Computed values

Ga4PAs2Sb (I-42m)
functional: HSE06 hybrid DFT
calculated smallest direct gap: 1.290 eV

LiSb₃O₄Cl₂ (Amm2), +2% biaxial strain in the (100) plane
functional: HSE06 hybrid DFT
volume: 17.1 Å³ per atom

GeSi3 (P-4m2)
functional: GGA-PBEsol
volume: 20.8 Å³ per atom

RbCsCaH₄ (I4mm)
functional: GW (G0W0 from HSE06)
calculated smallest direct gap: 6.002 eV

MgV2I6 (C2/m)
functional: HSE06+D3(BJ)
calculated band gap: 3.54 eV

RbKSb₂S₄ (C2)
functional: r2SCAN meta-GGA
lowest optical phonon at the zone centre (negative if imaginary): 39.81 cm⁻¹

Na₃BiSe₄ (Cmmm)
functional: HISS
remark: doubtful
density of states within about 0.2 eV of the Fermi level: 0.317 states/eV per atom

SrMgInAl2 (Imm2)
functional: DFT-LDA
energy of formation: -0.28 eV per atom